(100) Ba2Y2Bi2S surface (space group I4/mmm), 10.3 Å slab by HSE12s (remark: doubtful: it includes the strain energy of another functional's geometry) -> γ_surf 0.55 J m⁻²
(110) FrAt surface (space group Pm-3m), 13.2 Å slab by DFT-PBEsol -> ionisation energy 4.74 eV